Compound; Space group; Case; Theory; Remark; Result
gas-phase dissociative ionization e⁻ + PH(NMe2) → PH + NMe2⁺ + 2 e⁻; -; -; PBE0-D3(BJ)//ωB97X-D3(BJ); "not checked against measurements; a ground state's spin is unsure; the ion is taken intact, though it has a lower isomer"; thermochemical threshold energy at 0 K 11.56 eV
gas-phase electron-impact dissociative ionization IrCl(CO) + e⁻ → CO⁺ + IrCl + 2e⁻; -; -; CCSD(T)//ωB97X-D3(BJ); not checked against measurements; thermochemical threshold energy at 0 K 16.54 eV
low-density amorphous SiO₂; -; one CO molecule, at the minimum-energy site of one simulation cell, centre 3.34 Å from the closest atom of the guest-free glass, closest contact C···O = 3.10 Å; r2SCAN on r2SCAN+rVV10 geometries; "not checked against measurements; the glass is a bond-switching model"; solution energy (from the free gas, negative if bound) -0.12 eV
the aqueous reaction H2O2 + GeF(OH)2(SiH3) → H2O + GeF(OH)2(OSiH3); -; undissociated molecules at 1 mol/L in pure water, no explicit solvent; DLPNO-CCSD(T)/CBS//B3LYP-D4 plus ωB97M-V/SMD solvation; checked against only a few measurements; Gibbs energy of reaction at 25 °C -441.6 kJ/mol
ScAl; Pm-3m; interstitial Cl, under 1 bar of Cl2, if no compound forms; r2SCAN+rVV10 on rescaled r2SCAN geometries; not checked against measurements; "log10 of the solubility in Cl atoms per host atom (100 °C) -14.3; log10 of the solubility in Cl atoms per host atom (400 °C) -10.0; log10 of the solubility in Cl atoms per host atom (800 °C) -7.9"
wurtzite AlN alloyed with Zn and Si at 8.33% and 8.33% of the cation sites, respectively; -; (0001) growth plane, +1% biaxial strain, disorder represented by a single quasi-random Al₄₀Zn₄Si₄N₄₈ supercell; r2SCAN+rVV10; not checked against measurements; "lattice constant a 3.132 Å; lattice constant c 4.959 Å"
baddeleyite-type HfO₂; -; silicon on the hafnium site, uncharged defect, silicon relaxed away from the ideal site, mean over crystal directions; PBEsol (partly with r2SCAN force constants) + T-matrix and Boltzmann transport; "the same calculation in r2SCAN missed its lab check; the host's anharmonic force constants fit less well than usual; rough, as an atom is too loosely held to be harmonic"; "threshold defect concentration (lowering the lattice thermal conductivity at 300 K by 10%) 7.6e+18 cm⁻³; threshold defect concentration (lowering the lattice thermal conductivity at 300 K by 50%) 1.4e+20 cm⁻³"
Rh(100) with one top-layer Rh atom replaced by Cu; -; -; rev-vdW-DF2; -; "height of Cu above the clean surface's top atoms 0.01 Å; displacement of Cu from the lattice site 0.01 Å; distance from Cu to the nearest Rh 2.64 Å; Bader charge of Cu 0.15 e; largest displacement of a host atom 0.02 Å"